[r2SCAN+rVV10] C10H10F6ClN2P (space group C2/m), +4.5% shear deformation between [100] and [010]: strain energy E_s = 0.105 meV atom⁻¹, shear stress = 0.068 GPa
[TASK] anatase (titanium dioxide), +2.25% shear deformation between [001] and [110]: calculated VBM–CBM gap = 3.06 eV [measured: unstrained TiO2 (anatase, I41/amd): band gap = 3.2 eV (bulk value)]
[r2SCAN] In2Rh (space group Pnma): density = 9.370 g/cm³, average nearest-neighbor distance = 2.738 Å, a-axis lattice constant = 6.556 Å, b-axis lattice constant = 3.817 Å, c = 9.420 Å, min. NN distance for Rh = 2.714 Å
[PBEsol] NiVSi (space group P-62m) (remark: not the ground state): electronic density of states near the Fermi level (within about 0.2 eV) = 0.952 states/eV per atom, spin polarization near the Fermi level = 16.99 %, G_VRH = 117.1 GPa, VRH Young's modulus = 296.3 GPa, highest spin magnetic moment among all atomic sites = 0.406 μ_B, ΔE (vs. Pnma phase) = 38.69 meV atom⁻¹